According to r2SCAN, Si_Zr in m-ZrO₂ (charge-neutral defect, Si displaced from the lattice site after relaxation) has a displacement of Si from the lattice site of 0.54 Å.